Simulation summary

At the DFT-r2SCAN level, C substituting for Sn (site 5 of 5) in Sn5Si3 (Cm) (10% C) shows a calculated electronic gap between occupied and empty levels of 0.000 eV.
At the DFT-PBEsol level, the (110) face of AuCoMn2 (P4/mmm, #123) (8.4 Å film) (remark: not the ground state) shows a total magnetic moment per atom of 2.3 Bohr magnetons per atom.
According to r2SCAN+D4, the (11-20) face of Si3C (P3m1, #156) (6.8 Å film) (remark: doubtful: it includes the strain energy of another functional's geometry) has a γ_surf of 0.9 J/m2.
At the PET-OMAD-S+D3(BJ) (machine-learned potential) level, the (10-10) face of 2H-InAs (7.4 Å film) shows a γ_surf of 0.7 J/m2. Experimentally, InAs (F-43m) has a surface energy of 0.43 J/m² (single crystal, (110) face, indentation).
According to optB88-vdW, the (110) face of ordered Ge0.25Si0.75 (Pmma, #51) (6.9 Å film, hydrogen-capped) has a calculated smallest valence-to-conduction band gap at the same k-point of 1.986 eV.
At the PBE+D3(BJ) level, an antimony atom occupying a tellurium lattice site in ordered GaTe0.5Se0.5 (P-6m2, #187) (1 in 8) (remark: doubtful) shows a total magnetic moment per cell of 0.298 μ_B and a maximum local spin moment of 0.018 μ_B.
According to DFT-HSE06, ordered Sn0.75Si0.25S2 (C2, #5) has a calculated band gap of 3.2 eV.
At the PET-MAD-S 1.6 (machine-learned potential) level, the (11-20) face of PdCs2C2 (P-3m1, #164) (11.5 Å film) shows a γ_surf of 0.3 J/m2.